{"formula": "LiCa₂IO₆", "sg": "R3̄, No. 148", "xc": "r²SCAN", "ionisation energy of a hydrogen-like donor [meV]": 69.6, "donor Bohr radius [Å]": 5.6, "static permittivity ε_s in the screened Coulomb potential of a point charge": 20.4}
{"formula": "K₂PbSnI₂Cl₄", "sg": "P2₁/c, No. 14", "case": "substitutional S impurity at the Cl site", "xc": "the study of a defect (r²SCAN+rVV10, against HSE06's band edges, with one trapped carrier's self-interaction removed)", "defect formation energy at mid-gap under the most favorable growth conditions [eV]": 0.39}
{"formula": "CoAl3O6", "sg": "R3", "case": "(01-12) surface, no spin", "xc": "r²SCAN", "specific surface energy [J/m^2]": 1.9}
{"formula": "HgCdSeS", "sg": "R3m, No. 160", "case": "(112̄0)-oriented surface", "xc": "r²SCAN+rVV10", "VBM depth below vacuum [eV]": 5.8}
{"formula": "CaHf₂N₃", "sg": "Immm, No. 71", "xc": "r²SCAN", "shear modulus of elasticity [GPa]": 73, "modulus of elasticity in tension [GPa]": 190}
{"formula": "Th3Be2GaSi4", "sg": "P-3m1", "xc": "r²SCAN", "total magnetic moment per atom [μB/atom]": 0.0}
{"formula": "RbNi12CuZn9Sb2", "sg": "P4/mmm", "xc": "r²SCAN", "density ρ [g/cm^3]": 7.95, "E_coh per atom [eV atom⁻¹]": 3.38, "DOS(E_F) [per eV per atom]": 0.298}
{"formula": "B20 cobalt monosilicide", "case": "dilute Zn dopant", "xc": "r²SCAN", "ΔH_sol(Zn on Si site) [eV]": 0.28, "solution energy of Zn on the Si site at saturation [eV]": 0.40, "Zn_Si defect relaxation volume ΔV_rel [Å³]": 3.4}
{"formula": "Hf₂Zr₃N₄", "sg": "P3̄m1, No. 164", "case": "(101̄3)-oriented surface", "xc": "r²SCAN", "vacuum work function [eV]": 2.8}
{"formula": "Zn9In(CN2)10", "sg": "P1", "xc": "r²SCAN", "volume per atom [Å^3/atom]": 13}
{"formula": "W7Se22", "sg": "P1", "xc": "HSE", "calculated minimum direct energy gap [eV]": 1.90, "calculated E_g (with SOC) [eV]": 1.57}
{"formula": "GdY₁₇Ga₆O₃₆", "sg": "P1, No. 1", "xc": "r²SCAN", "remark": "the magnetic order is undecided", "maximum magnetic moment on an individual atom [μB]": 6.83, "saturation magnetisation μ_0M_s [T]": 0.10, "energetic preference for ferromagnetism over the lowest-lying alternative ordering [meV per magnetic atom]": 0.0}